Relaxed structures from a DFT study of Sn on In's site near the interface of amorphous Al2O3 on amorphous In3GaZn2O8

They can include metastable forms and reference structures, such as a clean host or a free molecule. Learned potentials proposed many of the starting structures, and made any amorphous part.

A periodic cell (Al104Ga20In59O316SnZn40, charge +1), relaxed in HSE06:
540
Lattice="11 11 0 -11 11 0 0 0 26.1985" pbc="T T T"
O 0.331 10.059 0.209
O 0.331 21.059 0.205
O -3.461 9.464 0.252
O 7.54 9.461 0.251
In -2.748 3.519 0.392
In -2.744 14.516 0.388
O -5.46 7.181 0.622
O 5.536 7.179 0.62
In 2.581 3.749 0.656
In 2.586 14.75 0.66
Zn -4.085 11.222 0.794
Zn 6.928 11.225 0.788
Zn -7.405 11.342 0.767
Zn 3.597 11.335 0.764
O -1.753 5.164 1.031
O -1.754 16.163 1.028
Ga -5.257 16.293 1.045
Ga -5.253 5.3 1.052
In 3.469 7.459 1.096
O 1.318 7.71 1.143
In -1.617 9.091 1.083
O -5.007 14.196 1.141
In 3.47 18.466 1.092
O 1.317 18.708 1.136
In -1.611 20.09 1.073
O 6.002 14.187 1.153
O 3.87 5.22 1.421
In 0.104 6.01 1.414
O 3.876 16.219 1.417
In 0.103 17.009 1.409
Zn 0.046 2.415 1.619
Zn 0.065 13.404 1.614
O -1.829 2.259 1.73
O -7.726 9.674 1.743
O -1.807 13.254 1.71
O 3.276 9.674 1.752
Zn -9.662 9.709 1.945
O -7.698 13.036 1.921
O 3.317 13.027 1.926
Zn 1.336 9.709 1.95
O 1.048 3.973 2.276
O 1.062 14.958 2.279
O -1.528 7.487 2.41
O -5.136 11.126 2.434
O 5.89 11.121 2.439
O -1.535 18.488 2.4
O -2.126 10.49 2.593
O 8.877 10.493 2.581
O -10.131 11.796 2.575
O 0.881 11.783 2.583
Zn -2.525 5.725 2.725
Zn -2.53 16.723 2.72
O -4.465 5.669 2.766
In -5.635 13.125 2.773
In 5.369 13.113 2.784
O -4.47 16.666 2.758
O -7.08 7.266 3.148
O 3.921 7.265 3.157
Zn 4.128 5.158 3.419
Zn 4.134 16.183 3.416
Ga -0.659 11.082 3.513
Ga 10.345 11.083 3.506
Ga -8.647 12.537 3.479
Ga 2.364 12.529 3.478
Zn -2.116 13.706 3.539
Zn -2.139 2.695 3.558
O 0.58 6.498 3.622
In -6.735 9.444 3.576
O 0.268 9.435 3.649
In 4.27 9.431 3.577
O 0.578 17.491 3.606
O 0.264 20.434 3.632
O -1.565 4.482 4.034
O 7.153 12.91 4.029
O -3.83 12.959 3.954
O -1.556 15.492 4.024
Ga -0.784 7.736 4.117
In 7.287 10.666 4.137
Ga -0.786 18.728 4.102
O -4.86 8.939 4.202
O 6.138 8.931 4.22
In -3.733 10.703 4.155
O -6.267 14.493 4.186
O 4.759 14.519 4.179
In 0.653 4.431 4.311
Zn 2.328 7.096 4.303
O -7.476 11.34 4.291
O 3.573 11.352 4.291
In 0.652 15.428 4.312
Zn 2.323 18.094 4.29
O -0.955 1.475 4.621
In -4.561 6.92 4.583
In 6.429 6.893 4.583
O -0.951 12.477 4.622
O 2.679 5.263 4.841
O 2.673 16.258 4.833
O 1.765 2.573 4.891
O 1.79 13.567 4.888
O -2.446 7.144 5.008
O -2.462 18.142 4.993
O -8.053 8.689 5.228
O 2.965 8.696 5.25
Zn 1.197 9.479 5.398
Zn 1.193 20.481 5.383
O -2.174 10.173 5.601
O 8.84 10.166 5.571
In -4.691 13.872 5.622
In 6.317 13.963 5.617
O -4.122 5.028 5.701
O -4.15 15.989 5.681
O -0.151 8.1 5.906
O -0.162 19.095 5.884
Zn -6.675 11.504 6.046
O -4.648 11.5 5.996
Zn 4.369 11.511 6.035
In -2.021 5.013 6.055
O 6.41 11.415 6.124
In -2.045 15.981 6.051
In 3.109 3.867 6.22
In 3.126 14.87 6.211
O 0.118 4.851 6.293
O -5.831 6.944 6.267
O 5.21 6.961 6.302
O 0.101 15.854 6.29
Zn 1.133 1.586 6.528
In 9.124 12.047 6.465
In -1.857 12.053 6.486
Zn 1.168 12.575 6.518
O -6.49 13.387 6.618
O 4.55 13.386 6.603
O -2.891 2.945 6.763
In -2.113 8.416 6.845
O -2.885 13.952 6.758
In -2.119 19.409 6.808
O 1.25 10.643 6.888
O -9.819 10.65 6.866
Zn 0.384 6.574 7.07
In 3.897 8.248 7.132
In -7.114 8.258 7.118
Zn 0.371 17.575 7.058
Zn -5.138 5.5 7.33
Zn -5.148 16.45 7.315
O -0.43 1.952 7.547
O -0.387 12.994 7.502
O -1.641 6.423 7.648
O -6.68 10.283 7.599
O 4.419 10.3 7.626
O -1.678 17.435 7.629
O 2.136 13.814 7.739
O 2.102 2.821 7.751
O 1.805 7.758 7.873
O 1.775 18.762 7.861
O -3.819 8.738 7.979
O 7.167 8.826 7.956
In -4.561 10.755 8.003
Sn 6.438 10.759 8.046
O 4.161 4.707 8.085
O 4.183 15.692 8.075
Ga 0.939 9.464 8.231
Ga 0.93 20.471 8.219
O 8.312 11.478 8.38
O -2.64 11.552 8.401
In -7.008 13.524 8.703
In 3.998 13.519 8.692
O -0.809 9.139 8.788
In 7.776 13.805 8.85
O -0.827 20.16 8.789
O -4.172 4.808 8.92
O 5.963 12.649 8.891
O -5.05 12.712 8.928
In -3.229 13.77 8.857
O -4.183 15.82 8.927
In 0.367 3.002 9.111
In 0.367 13.997 9.104
O -6.632 8.017 9.213
O 4.398 8.043 9.226
Zn -2.361 16.582 9.239
Zn -2.357 5.6 9.256
O -1.556 3.844 9.704
O -1.561 14.835 9.697
Zn 2.238 7.495 9.823
O -9.183 9.638 9.837
Zn 2.248 18.515 9.812
In -4.454 8.148 9.877
In 6.553 8.122 9.865
O 1.827 9.632 9.85
In -7.042 10.085 9.854
In 3.949 10.074 9.902
O -7.726 12.039 9.963
O 3.292 12.031 9.962
In 4.78 16.214 10.044
In 4.799 5.197 10.054
O 6.103 10.185 10.06
O -4.933 10.173 10.173
In -1.735 11.093 10.191
In 9.289 11.082 10.168
Ga -0.871 8.062 10.345
O -0.117 12.305 10.341
Ga -0.868 19.063 10.333
O -0.124 1.312 10.359
O 1.795 3.774 10.392
O -2.517 7.2 10.408
O 1.811 14.762 10.377
O -2.523 18.206 10.381
O 0.496 6.91 10.631
O 0.493 17.907 10.615
Zn -9.465 11.438 10.668
Zn 1.532 11.444 10.663
O 4.611 14.242 10.685
O -6.412 14.251 10.713
O 7.963 12.696 10.834
Zn -5.055 12.634 10.927
O -3.036 12.682 10.883
Zn 5.96 12.686 10.946
O 3.193 6.331 11.046
O 3.179 17.323 11.04
O -5.023 6.505 11.125
O 5.988 6.507 11.137
O -1.176 9.522 11.519
O -1.183 20.518 11.512
Ga -8.041 13.825 11.578
Ga 2.97 13.82 11.569
In 1.395 16.333 11.839
In -1.789 2.966 11.878
In 1.394 5.337 11.852
In -1.793 13.965 11.885
O -7.292 9.531 12.011
O 3.722 9.546 12.027
Zn -3.147 17.404 12.142
Zn -3.162 6.411 12.154
In -6.542 7.48 12.291
In 4.474 7.481 12.296
O -8.906 12.354 12.305
O 2.105 12.352 12.301
O -0.166 3.997 12.428
O -0.159 14.992 12.418
O -3.065 4.541 12.601
O -3.06 15.545 12.601
O -4.795 8.539 12.717
O 6.212 8.583 12.688
O -5.658 12.218 12.693
O 5.354 12.232 12.699
O 2.894 4.155 12.844
Zn -5.498 10.329 12.807
O 2.913 15.154 12.827
Zn 5.471 10.349 12.883
O -0.987 1.416 13.302
Ga -1.102 8.978 13.307
O -0.974 12.416 13.306
Ga -1.099 19.98 13.301
O -2.328 7.595 13.502
O -2.332 18.598 13.485
Ga 0.835 1.457 13.602
Ga 0.846 12.457 13.601
O 0.602 8.394 13.74
In -8.55 9.45 13.66
In 2.441 9.441 13.667
O 0.604 19.397 13.731
O 0.857 5.691 13.992
O 3.405 7.535 14.006
O 0.863 16.689 13.979
O 3.39 18.526 14.007
Al -0.052 15.229 14.144
Al -0.057 4.23 14.153
Ga -5.101 13.042 14.209
Ga 5.897 13.06 14.225
O -5.325 14.885 14.243
O 5.674 14.897 14.248
Al -3.479 4.223 14.288
Al -3.484 15.217 14.284
Zn 3.841 4.469 14.391
O -3.293 13.417 14.449
Zn 3.837 15.482 14.388
O 7.705 13.421 14.459
In -3.898 8.506 14.6
In 7.107 8.504 14.589
O -9.657 10.969 14.562
O 1.355 10.972 14.564
O 0.931 2.899 14.737
O 6.334 10.448 14.704
O -4.656 10.455 14.684
O 0.943 13.904 14.73
O -1.584 9.947 14.826
O 9.408 9.945 14.819
Al 0.73 18.097 14.937
O -1.574 4.507 15.019
Al 0.723 7.096 14.951
O -1.568 15.504 15.009
In -1.861 12.09 15.211
In 9.138 12.091 15.215
O -3.733 5.707 15.36
O -3.731 16.704 15.353
O -7.957 9.38 15.723
O 3.047 9.38 15.726
O -0.816 18.262 15.843
O 4.042 5.775 15.915
O -0.816 7.264 15.861
Al -7.38 7.632 15.858
Al 3.625 7.632 15.861
O 5.61 7.684 15.945
O -5.752 12.577 15.931
O 5.245 12.579 15.938
O 4.037 16.774 15.917
Al -2.038 16.965 15.945
Al -2.042 5.972 15.954
O -5.395 7.683 15.953
O 1.906 6.876 16.206
O 1.9 17.874 16.204
O 3.009 3.534 16.281
Al -1.25 8.974 16.307
Al -9.188 10.535 16.268
Al 1.816 10.536 16.274
Al -4.855 11.067 16.3
Al 6.142 11.071 16.316
O 3.007 14.535 16.282
Al -1.249 19.969 16.299
Al -5.244 5.861 16.402
Al 5.761 5.859 16.398
Al 1.214 2.654 16.499
Al 1.215 13.655 16.494
O -2.938 8.487 16.62
O 8.063 8.487 16.614
O -0.625 2.081 16.677
Al 2.369 5.198 16.705
O -0.621 13.082 16.67
Al 2.365 16.198 16.707
O -3.176 11.417 16.791
O 7.823 11.42 16.793
O 0.276 9.732 16.935
O -8.961 12.155 16.883
O 2.04 12.157 16.886
O 0.273 20.73 16.932
O 0.642 4.324 17.04
Al -6.461 13.875 16.957
Al 4.534 13.879 16.964
O 0.642 15.321 17.041
O -5.266 15.188 17.223
O 5.73 15.19 17.227
Al -1.23 3.589 17.407
O -5.515 9.854 17.398
O 5.484 9.852 17.403
Al -1.227 14.586 17.406
O -2.117 5.17 17.531
Al -4.477 8.284 17.494
Al 6.527 8.283 17.491
O -2.115 16.166 17.523
O -2.962 13.899 17.838
O 8.035 13.902 17.84
O -7.173 7.763 17.864
O 3.831 7.762 17.864
O -4.388 6.419 17.967
O -4.386 17.42 17.962
Al -3.742 4.475 18.117
Al -3.739 15.471 18.113
O -8.425 10.276 18.213
O 2.577 10.276 18.214
Al -6.932 9.417 18.341
Al 4.068 9.415 18.345
Al -3.093 12.243 18.347
Al 7.907 12.247 18.35
O 2.53 5.319 18.456
O -6.804 13.047 18.453
O 4.194 13.049 18.458
O 2.529 16.32 18.457
Al 0.819 9.639 18.674
Al -8.468 12.152 18.711
Al 2.531 12.153 18.716
Al 0.817 20.639 18.672
O 1.418 2.591 18.815
O 1.418 13.592 18.822
Al 2.687 6.979 18.956
Al 2.687 17.98 18.956
Al 1.088 4.39 19.088
Al 1.089 15.389 19.09
O -0.807 3.515 19.192
O 1.311 8.022 19.165
O -4.205 8.561 19.249
O 6.797 8.561 19.247
O -4.543 11.632 19.165
O 6.455 11.633 19.163
O -0.808 14.513 19.192
O 1.309 19.022 19.165
O -0.862 9.116 19.275
O -0.863 20.116 19.276
O -1.679 11.907 19.364
O 9.32 11.909 19.365
Al -0.121 1.872 19.547
O 0.022 5.777 19.452
O 0.022 16.776 19.452
O -10.23 11.224 19.565
O 0.772 11.224 19.568
Al -0.121 12.872 19.551
Al -3.808 6.832 19.696
Al -3.807 17.831 19.692
O -3.52 4.777 19.873
Al -0.355 7.463 19.912
O -3.519 15.777 19.868
Al -0.355 18.463 19.911
Al -1.584 5.068 19.958
O -2.095 6.836 20.032
Al -5.938 12.578 19.967
Al 5.061 12.578 19.97
Al -1.583 16.067 19.959
O -2.095 17.835 20.03
O -6.495 9.397 20.135
O 4.506 9.395 20.137
Al -4.645 10.026 20.284
Al 6.355 10.024 20.284
Al -1.535 10.379 20.262
Al 9.466 10.38 20.261
O -7.663 11.914 20.397
O 3.337 11.913 20.401
O 3.409 6.808 20.552
O 3.409 17.808 20.552
O 1.815 4.341 20.909
O -5.09 6.427 20.88
O 5.91 6.426 20.876
O 1.817 15.341 20.911
O -5.11 13.875 20.968
O 5.889 13.875 20.972
O -3.049 10.239 21.058
O 7.951 10.239 21.057
O 0.428 1.922 21.283
Al -6.199 7.805 21.29
Al 4.801 7.803 21.293
O 0.427 12.922 21.286
Al -4.887 15.674 21.326
Al 6.112 15.674 21.33
O -5.45 11.408 21.384
O 5.552 11.407 21.384
Al -7.226 10.521 21.475
Al 3.774 10.519 21.477
Al -10.068 11.209 21.467
Al 0.932 11.208 21.47
O -1.187 4.661 21.635
Al 2.919 5.527 21.65
O 0.129 7.454 21.625
O -8.938 9.851 21.556
O 2.062 9.85 21.558
O -1.185 15.658 21.635
O 0.129 18.453 21.624
O -0.612 10.426 21.741
O 10.388 10.428 21.741
Al 2.92 16.527 21.652
O -4.866 8.834 21.959
O 6.136 8.833 21.959
Al 1.35 3.122 22.093
Al 1.352 14.122 22.094
O 4.335 4.604 22.221
O 4.335 15.604 22.226
Al -4.516 12.722 22.298
Al 6.483 12.72 22.301
Al 1.674 8.175 22.392
Al 1.675 19.176 22.39
Al 0.083 5.778 22.523
Al 0.084 16.778 22.522
O -7.403 8.283 22.584
O 3.597 8.283 22.586
Al -3.473 9.604 22.644
Al 7.528 9.605 22.643
O -2.858 13.316 22.696
O 8.143 13.316 22.695
O -3.846 4.874 22.841
O 1.856 6.325 22.808
O -3.845 15.874 22.836
O 1.856 17.327 22.809
Al -2.202 4.122 22.985
O -8.266 13.434 23.017
O 2.735 13.434 23.02
Al -2.2 15.122 22.986
O 0.609 4.065 23.337
O -7.044 10.937 23.288
O 3.959 10.937 23.288
O 0.613 15.067 23.338
Al -0.587 10.003 23.431
O -10.011 11.431 23.438
O 0.991 11.429 23.438
Al -0.584 21.007 23.43
O -2.062 8.913 23.465
Al -6.883 14.417 23.52
Al 4.119 14.415 23.524
O -2.06 19.915 23.463
O -3.99 11.104 23.564
O 7.009 11.104 23.564
O -5.441 13.401 23.689
O 5.56 13.399 23.694
O -1.218 5.905 23.762
O -1.222 16.905 23.757
O 0.708 8.816 23.863
Al -8.378 11.872 23.878
Al 2.624 11.871 23.878
O 0.71 19.818 23.86
O -6.031 6.451 24.11
O 4.97 6.451 24.106
Al -4.486 5.772 24.247
Al -6.895 7.918 24.212
Al 4.103 7.917 24.214
Al -4.485 16.773 24.241
Al -5.613 10.816 24.333
Al 5.388 10.815 24.335
Al -2.491 12.502 24.251
Al 8.511 12.506 24.251
Al -1.794 7.395 24.413
Al -1.795 18.395 24.407
O -1.681 3.373 24.606
O -1.198 11.322 24.562
O 9.801 11.325 24.563
O -1.676 14.37 24.605
O -3.485 7.125 24.843
O -5.651 9.113 24.809
O 5.347 9.112 24.811
O -3.486 18.128 24.838
Al 0.055 3.831 24.968
Al 0.06 14.825 24.968
Al 0.508 11.59 25.349
O -7.009 14.392 25.305
O 3.992 14.386 25.31
O 2.782 19.057 25.349
Al 0.505 0.596 25.352
O 2.781 8.055 25.353
O -4.425 4.628 25.599
Al 0.979 8.409 25.623
O -8.676 11.619 25.553
O 2.327 11.606 25.552
O -3.562 12.793 25.648
O 7.442 12.792 25.649
Al -5.333 13.585 25.591
Al 5.668 13.582 25.598
O -4.42 15.63 25.591
Al 0.981 19.408 25.618
O -0.78 7.78 25.796
Al -4.495 8.219 25.816
Al 6.504 8.217 25.815
O -5.831 11.763 25.825
O 5.173 11.759 25.83
O -0.778 18.778 25.789
O 0.415 2.31 25.861
O 0.43 13.306 25.855
O 1.008 4.918 25.981
O 1.009 15.915 25.984
